Computed values

Within the study of a defect in HSE06 (with r²SCAN's lattice and size correction), an interstitial cobalt atom in Li₂TaNbO₆ (R3) is found to have a defect's deepest level by HSE06, from the nearer band edge of 2.45 eV. Within the study of a defect in HSE06 (with r²SCAN's lattice and size correction), interstitial Al in Ga2MoO6 (P42/mnm) is found to have a defect's deepest level by HSE06, from the nearer band edge of 0.13 eV. An interstitial copper atom in Ag₂MgGeO₄ (I4̄) was studied in the study of a defect in HSE06 (with r²SCAN's lattice and size correction), where its defect's deepest level by HSE06, from the nearer band edge equals 0.55 eV. A gallium-for-beryllium substitution in BeSiAsP (Cc) was studied in a hydrogen-like model (on r²SCAN's band mass) (remark: a hydrogen-like estimate), where its defect's deepest level by HSE06, from the nearer band edge equals 0.04 eV and its Ga's donor level below the conduction-band bottom, by HSE06 equals 0.04 eV. Within a hydrogen-like model (on r²SCAN's band mass), a hafnium-for-indium substitution in β-In₂S₃ (remark: a hydrogen-like estimate) is found to have a defect's deepest level by HSE06, from the nearer band edge of 0.02 eV and a Hf's donor level below the conduction-band bottom, by HSE06 of 0.02 eV. Within the study of a defect in HSE06 (with r²SCAN's lattice and size correction), an interstitial zinc atom in WO₃ (P2₁/c) is found to have a defect's deepest level by HSE06, from the nearer band edge of 0.41 eV. Interstitial Mg in Sc4Ti3O12 (P-1) was studied in the study of a defect in HSE06 (with r²SCAN's lattice and size correction), where its defect's deepest level by HSE06, from the nearer band edge equals 1.08 eV. Within the study of a defect in HSE06 (with r²SCAN's lattice and size correction), a zirconium-for-magnesium substitution in wolframite-type MgMoO₄ is found to have a defect's deepest level by HSE06, from the nearer band edge of 1.07 eV. A molybdenum-for-vanadium substitution in CuVO₃ (C2/c) was studied in the study of a defect in HSE06 (on r²SCAN's structures), where its defect's deepest level by HSE06, from the nearer band edge equals 0.68 eV and its dopant donor level below the conduction-band bottom, by HSE06 equals 0.68 eV. Sb vacancy in BiSb7Te12 (C2/m) was studied in a hydrogen-like model (on r²SCAN+rVV10's band mass) (remark: a hydrogen-like estimate), where its defect's deepest level by HSE06, from the nearer band edge equals 0.01 eV. A tin-for-gallium substitution in ordered Ga₀.₈₇₅Al₀.₁₂₅P (F4̄3m) was studied in the study of a defect in HSE06 (with r²SCAN's lattice and size correction), where its defect's deepest level by HSE06, from the nearer band edge equals 0.05 eV and its Sn's donor level below the conduction-band bottom, by HSE06 equals 0.05 eV. A zirconium-for-scandium substitution in LaScSe₃ (Pnma) was studied in a hydrogen-like model (on r²SCAN's band mass) (remark: a hydrogen-like estimate), where its defect's deepest level by HSE06, from the nearer band edge equals 0.01 eV and its Zr's donor level below the conduction-band bottom, by HSE06 equals 0.01 eV.